Calculated properties

According to a mean-field microkinetic model on optB88-vdW//rev-vdW-DF2 (worse than guessing on published processes), thermal ALD of Mo2N on Mo/N-terminated β-Mo2N(001) from Mo((CH3)3CN)2(N(CH3)2)2, then NH3, then H2 (doses: 10 Pa for 2 s then 100 Pa for 10 s then 100 Pa for 10 s, with 5 s purges) (remark: this model missed its lab check; the model lacks some of a nitride's states, so a lack of growth may be false; the model has no sink for the precursor's carbon, so any that stays limits growth; saturation is unsure, as dense layers rebuild the surface; no growth of Mo2N, with solid C favoured; that may be false, as this functional puts deposition too far uphill) has a net Mo loading per cycle at T = 100 °C of 0.00 atoms/nm², a net N loading per cycle at T = 100 °C of 0.00 atoms/nm², a net Mo loading per cycle at T = 200 °C of 0.00 atoms/nm², a net N loading per cycle at T = 200 °C of 0.00 atoms/nm², a net Mo loading per cycle at T = 300 °C of 0.00 atoms/nm² and a net N loading per cycle at T = 300 °C of 0.00 atoms/nm².
At the level of a mean-field microkinetic model on r²SCAN+rVV10//rev-vdW-DF2 (worse than guessing on published processes), thermal atomic layer deposition of molybdenum on Mo(110) from Mo(ethylbenzene)2 with H<sub>2</sub>O as the co-reactant (doses: 10 Pa for 2 s then 100 Pa for 10 s, with 5 s purges, PhEt: ethylbenzene) (remark: this model missed its lab check; the model has no sink for the precursor's carbon, so any that stays limits growth; saturation is unsure, as dense layers rebuild the surface; no growth of Mo, with solid MoC favoured; that may be false, as this functional puts deposition too far uphill) shows a net Mo loading per cycle at T = 300 °C of 0.0053 atoms/nm².
At the level of a mean-field microkinetic model on r²SCAN+rVV10//rev-vdW-DF2 (worse than guessing on published processes), the thermal MoSi<sub>2</sub> ALD cycle MoF<sub>6</sub>/purge/SiH<sub>2</sub>I<sub>2</sub>/purge on Si-terminated hex-MoSi<sub>2</sub>(10-11) (doses: 10 Pa for 2 s then 100 Pa for 10 s, with 5 s purges) (remark: this model missed its lab check; some by-products' volatility is assumed; saturation is unsure, as dense layers rebuild the surface; no growth of MoSi2; that may be false, as this functional puts deposition too far uphill; not yet steady) shows a net Mo loading per cycle at T = 200 °C of 0.00 atoms/nm² and a net Si loading per cycle at T = 200 °C of -0.0068 atoms/nm².
According to a mean-field microkinetic model on r²SCAN+rVV10//rev-vdW-DF2 (worse than guessing on published processes), Mo<sub>5</sub>Si<sub>3</sub> thermal ALD on Mo<sub>5</sub>Si<sub>3</sub>(110), Si-terminated, Mo((CH<sub>3</sub>)<sub>3</sub>CN)2(N(CH<sub>3</sub>)<sub>2</sub>)2 dose followed by SiH<sub>2</sub>Cl<sub>2</sub> dose (doses: 10 Pa for 2 s then 100 Pa for 10 s, with 5 s purges) (remark: this model missed its lab check; growth from the precursor alone may be false; the model has no sink for the precursor's carbon, so any that stays limits growth; some by-products' volatility is assumed; saturation is unsure, as dense layers rebuild the surface; no growth of Mo5Si3, with solid C favoured; that may be false, as this functional puts deposition too far uphill) has a net Mo loading per cycle at T = 100 °C of 0.00 atoms/nm² and a net Si loading per cycle at T = 100 °C of 0.00 atoms/nm².